First-principles data

wurtzite ZnO [P63mc], Ag on Zn's site next to Na on Zn's site, charge -1, spin 1/2, about Cs symmetry, nucleus: Zn with 4 O at 1.92 to 1.97 Å, 3.27 Å from the atom with the most spin, mean of 2 alike; r2SCAN on HSE06 geometries (remark: sensitive to the k-mesh); quadrupole coupling constant of ⁶⁷Zn -7.28 MHz; local spin population from Voronoi analysis 0.005 electrons